Computed values

| Crystal | Symmetry | Case | Functional | Remark | Binding energy to the step (from its best terrace site to its best step site, positive if it gathers at steps) [eV] | Change in the step energy per length (on moving the N from the terrace to the step) [meV/Å] | Log10 of the ratio of its best step site's occupancy to its best terrace site's (dilute Boltzmann estimate at 25 °C) | Log10 of the ratio of its best step site's occupancy to its best terrace site's (dilute Boltzmann estimate at 200 °C) | Log10 of the ratio of its best step site's occupancy to its best terrace site's (dilute Boltzmann estimate at 400 °C) |
|---|---|---|---|---|---|---|---|---|---|
| iridium | Fm3̄m | atomic N_ads on the (111) face, unreconstructed stepped (332) surface with 12.5 Å wide terraces separated by close-packed, {111}-microfaceted B steps, one N every 8.1 Å along the step direction | GGA-PBEsol | the same calculation in r2SCAN+rVV10 missed its lab check | 0.38 | -47 | 6.5 | 4.1 | 2.9 |